First-principles data

Within r²SCAN-D4//PBE0-D3(BJ), the gas-phase reaction In(Me-amd) + H2O → In(OH) + HMe-amd (Me-amd: N,N'-dimethylacetamidinato) (remark: not checked against measurements; the saddle lies below the separated products; the reactants first form a complex; the barrier from the reactants' complex may be much higher) is found to have a one-step enthalpic barrier at 298 K, measured from the isolated reactants of -33.6 kJ/mol.

Within r²SCAN-D4//PBE0-D3(BJ), the gas-phase reaction BEt3 + H2S → BEt2(SH) + C2H6 (remark: not checked against measurements; the barrier from the reactants' complex may be much higher) is found to have a one-step enthalpic barrier at 298 K, measured from the isolated reactants of 62.9 kJ/mol.